When the calcium tin nitride CaSnN2 (I4_1/amd, tetragonal) is calculated with r2SCAN, the magnetization M is 0.00 μ_B/atom. We ran r2SCAN on FHfO (I4_1md, tetragonal) and found that its magnetization M is 0.00 μ_B/atom. When the cesium sodium molybdenum bromide Cs2NaMoBr6 (Fm-3m, cubic) is calculated with r2SCAN+rVV10, the E_form is -1.55 eV per atom. We ran PBE on the cesium tin iridium sulfide CsSn2IrS6 (C2/m, monoclinic) and found that its E_form is -0.69 eV per atom. We ran HSE06 on LiMoF4 (Cmmm) and found that its theoretical smallest direct band-gap energy E_g,dir is 3.75 eV and its volumetric mass density is 4.10 g/cm³. When Li2NiGa4 intermetallic (P4/mmm, tetragonal) (element: Li) is calculated with r2SCAN, the mean binding energy of lithium in the interstices is 0.51 eV per atom, the average Li intercalation voltage is 0.51 V, the volumetric swelling on lithium uptake is 6.5 %, the E_hull of the Li-filled phase (that phase excluded from the hull) is 68 meV atom⁻¹ and the absolute value of the volume change per inserted lithium atom is 6.9 Å³. When Fe2CoIr (Fm-3m) is calculated with r2SCAN, the volume is 12.7 Å3/atom. When Bi2Cl3InTe3 (R-3, rhombohedral) is calculated with HSE06, the theoretical smallest direct band-gap energy E_g,dir is 2.25 eV and the theoretical band gap with SOC is 1.30 eV. When the osmium manganese silicide Os2MnSi (Fm-3m, cubic) is calculated with r2SCAN, the E_form is -0.32 eV per atom. We ran r2SCAN on vanadium monoxide (Cmcm, orthorhombic) and found that its volumetric mass density is 5.71 g/cm³ and its cohesive energy is 5.98 eV per atom. In the lab, VO (Fm-3m) shows a density of 5.758 g/cm³ and a cohesive energy of 1195 kJ/mol, or 6.193 eV per atom (heats of formation). When the sodium manganese iron hydride Na2MnFeH6 (Fm-3m, cubic) is calculated with PBE, the volumetric mass density is 3.08 g/cm³, the energy relative to the most stable decomposition products is 84 meV atom⁻¹ and the cohesive energy is 2.48 eV per atom. When CrH2O4Sc (Cc, monoclinic) is calculated with r2SCAN, the volume is 8.6 Å3/atom. When LaIr2Si2 (I4/mmm) is calculated with r2SCAN, the volumetric mass density is 10.62 g/cm³, the energy relative to the most stable decomposition products is 175 meV atom⁻¹, the cohesive energy is 6.45 eV per atom and the electronic density of states at the Fermi level N(E_F) is 0.58 per eV per atom. We ran r2SCAN on YCoNi4 intermetallic (P-6m2, hexagonal) and found that its volume is 13.4 Å3/atom. When CdFeO3 (Pnma) is calculated with r2SCAN+U, the volumetric mass density is 6.77 g/cm³, the energy relative to the most stable decomposition products is 74 meV atom⁻¹ and the electronic density of states at the Fermi level N(E_F) is 0.01 per eV per atom. When the hafnium tantalum gallium carbide HfTaGaC (R3m, rhombohedral) is calculated with PBEsol, the volume is 14.8 Å3/atom. We ran r2SCAN on the rubidium sodium nickel oxide RbNaNiO3 (C2/c, monoclinic) and found that its volume is 13.9 Å3/atom. When FeNiO5P (Pnma, orthorhombic) is calculated with r2SCAN+U, the theoretical smallest direct band-gap energy E_g,dir is 2.51 eV. We ran r2SCAN+rVV10 on the thallium tin bromide TlSnBr3 (R3, rhombohedral) and found that its volumetric mass density is 4.83 g/cm³, its energy relative to the most stable decomposition products is 89 meV atom⁻¹ and its cohesive energy is 2.86 eV per atom. We ran PBE on the nickel tantalum telluride Ni2TaTe2 (Pnma, orthorhombic) and found that its volumetric mass density is 8.36 g/cm³, its energy relative to the most stable decomposition products is 4 meV atom⁻¹, its cohesive energy is 4.87 eV per atom and its electronic density of states at the Fermi level N(E_F) is 0.53 per eV per atom. We ran r2SCAN+U on the sodium copper nickel oxide Na3Cu2Ni3O10 (C2/m, monoclinic) (remark: the magnetic order is undecided) and found that its magnetization M is 0.00 μ_B/atom. When AcAuTe (Pnma) is calculated with r2SCAN, the volumetric mass density is 9.56 g/cm³, the energy relative to the most stable decomposition products is 59 meV atom⁻¹ and the cohesive energy is 4.43 eV per atom. When PaRh2Ga intermetallic (Fm-3m, cubic) is calculated with r2SCAN, the volume is 17.6 Å3/atom. When lithium titanium silicate (P4/nmm, tetragonal) is calculated with r2SCAN, the bulk elastic modulus is 114 GPa.